According to DD-PBE0 on HSE06 geometries, Cd substituting for Mg in MgO in Fm-3m, #225 (charge +1, spin 1/2, about D2h symmetry, nucleus: Mg with 6 O at 2.06 to 2.15 Å, 2.15 Å from the atom with the most spin, mean of 4 alike) (remark: the isotropic part lacks core polarization) has an isotropic ²⁵Mg hyperfine coupling a of 1.17 MHz and an axial ²⁵Mg hyperfine coupling b (A∥ = a + 2b) of 0.06 MHz.